When a WTi3Mo2C6(100) slab (C2/m) (d_slab = 13.7 Å) is calculated with DFT-PBEsol, the N(E) within ~0.2 eV of E_F is 0.400 states/eV per atom.
When an YPt2Al(10-10) slab (P6_3/mmc) (d_slab = 11.2 Å) is calculated with DFT (r2SCAN), the N(E) within ~0.2 eV of E_F is 0.500 states/eV per atom.
We ran DFT-PBEsol on a rocksalt gallium telluride(110) slab (d_slab = 6.1 Å) and found that its N(E) within ~0.2 eV of E_F is 0.501 states/eV per atom.
We ran DFT-PBEsol on a 2D form of FeCoPI (Pmm2) (1L) and found that its N(E) within ~0.2 eV of E_F is 0.645 states/eV per atom.
We ran DFT (r2SCAN) on Ca3ZnAl3Sn2 (P-62m) and found that its N(E) within ~0.2 eV of E_F is 0.350 states/eV per atom.
When a ZnGaSnSb3(100) slab (Imm2) (d_slab = 8.8 Å) is calculated with hybrid DFT (HSE06), the N(E) within ~0.2 eV of E_F is 0.150 states/eV per atom.
When the (100) surface of Fe4CoPdNi2 (I4mm) (7.2 Å film) is calculated with DFT (r2SCAN), the N(E) within ~0.2 eV of E_F is 0.657 states/eV per atom, the spin polarisation near the Fermi level is -57.79 % and the highest spin magnetic moment among all atomic sites is 3.277 μ_B.
We ran DFT (r2SCAN) on the (100) surface of Lu2Cu2In (P4/mbm) (7.2 Å film) (remark: doubtful) and found that its N(E) within ~0.2 eV of E_F is 0.769 states/eV per atom.
When a BaMn2Ge2(100) slab (I4/mmm) (d_slab = 4.0 Å) is calculated with DFT (r2SCAN), the N(E) within ~0.2 eV of E_F is 0.593 states/eV per atom, the spin polarisation near the Fermi level is -36.24 % and the highest spin magnetic moment among all atomic sites is 3.751 μ_B.
When a Rh4PtGa5(110) slab (P4/mmm) (d_slab = 4.1 Å) is calculated with hybrid DFT (HSE06) (remark: doubtful), the N(E) within ~0.2 eV of E_F is 0.281 states/eV per atom.
We ran WC on a slab cut parallel to the (0001) plane of Pt2In3 (~11 Å thick, outermost In replaced by Sn) and found that its N(E) within ~0.2 eV of E_F is 0.503 states/eV per atom.
We ran BEEF-vdW on WMoVSe6 (Cm) and found that its N(E) within ~0.2 eV of E_F is 0.258 states/eV per atom, its spin polarisation near the Fermi level is -29.90 % and its highest spin magnetic moment among all atomic sites is 0.636 μ_B.
When Hf2TiN (Immm) is calculated with vdW-DF2, the N(E) within ~0.2 eV of E_F is 0.660 states/eV per atom and the mean Fermi velocity ⟨v_F⟩ is 3.132 10⁵ m/s.
When a B20 PdGa(001) slab (d_slab = 7.3 Å) is calculated with hybrid DFT (HSE06), the N(E) within ~0.2 eV of E_F is 0.266 states/eV per atom.
We ran HSE12s on Ru2NiCuAl4 (I4mm) and found that its N(E) within ~0.2 eV of E_F is 0.201 states/eV per atom.
We ran DFT-PBEsol on a GaAlNAs(110) slab (P222_1) (d_slab = 10.7 Å) and found that its N(E) within ~0.2 eV of E_F is 0.153 states/eV per atom.
When the (001) surface of Ba4ZnO (Cmcm) (10.7 Å film) is calculated with MS-PBEl, the N(E) within ~0.2 eV of E_F is 1.002 states/eV per atom.
When a (11-20) film of CaLa2Ir (about 8 Å thick (on the ordered crystal's own axes), with Y for the outermost Ca) is calculated with DFT-PBEsol (remark: doubtful), the N(E) within ~0.2 eV of E_F is 1.418 states/eV per atom and the highest spin magnetic moment among all atomic sites is 0.533 μ_B.
When a hafnium nitride(11-20) slab (P6_3/mmc) (d_slab = 6.3 Å) is calculated with DFT-PBEsol, the N(E) within ~0.2 eV of E_F is 0.309 states/eV per atom.
We ran r2SCAN+SOC on LaScZn2 (P4/mmm) and found that its N(E) within ~0.2 eV of E_F is 0.988 states/eV per atom and its mean Fermi velocity ⟨v_F⟩ is 2.780 10⁵ m/s.
When a Ca2Ir2In(100) slab (P4/mbm) (d_slab = 13.7 Å) is calculated with hybrid DFT (HSE06), the N(E) within ~0.2 eV of E_F is 0.332 states/eV per atom.
When the (001) surface of UBiTe (P4/nmm) (8.9 Å film) is calculated with DFT-PBEsol, the N(E) within ~0.2 eV of E_F is 2.573 states/eV per atom, the spin polarisation near the Fermi level is 90.63 % and the highest spin magnetic moment among all atomic sites is 2.468 μ_B.
When a SrScP(100) slab (P4/nmm) (d_slab = 10.4 Å) is calculated with HSE03, the N(E) within ~0.2 eV of E_F is 0.641 states/eV per atom.
We ran DFT (r2SCAN) on a Hf3Mo2Pd(010) slab (Cmmm) (d_slab = 6.9 Å) and found that its N(E) within ~0.2 eV of E_F is 1.030 states/eV per atom.
When an YNi2Zn(001) slab (Pmma) (d_slab = 19.6 Å) is calculated with DFT-PBEsol, the N(E) within ~0.2 eV of E_F is 0.655 states/eV per atom.
When a ZnGa4Al5(110) slab (P2/m) (d_slab = 4.1 Å) is calculated with HSEsol, the N(E) within ~0.2 eV of E_F is 0.331 states/eV per atom.
We ran TM on ZrCoNiSn (F-43m) and found that its N(E) within ~0.2 eV of E_F is 0.983 states/eV per atom and its mean Fermi velocity ⟨v_F⟩ is 2.270 10⁵ m/s.
When an InSnBi(11-20) slab (P3m1) (d_slab = 8.5 Å) is calculated with DFT (LDA) (remark: doubtful), the N(E) within ~0.2 eV of E_F is 0.529 states/eV per atom.
When the (110) surface of BaCaZn (P4/mmm) (5.5 Å film) is calculated with r2SCAN+SOC (remark: doubtful), the N(E) within ~0.2 eV of E_F is 1.062 states/eV per atom.
We ran DFT-PBEsol on a TaNb2Mo2Si10(010) slab (Fmmm) (d_slab = 8.0 Å) and found that its N(E) within ~0.2 eV of E_F is 0.463 states/eV per atom.
When a ScPdGa(001) slab (Pnma) (d_slab = 15.0 Å) is calculated with SOGGA, the N(E) within ~0.2 eV of E_F is 0.746 states/eV per atom.
When an Y2IrNi(010) slab (P2_1/m) (d_slab = 6.1 Å) is calculated with r2SCAN+rVV10, the N(E) within ~0.2 eV of E_F is 0.728 states/eV per atom.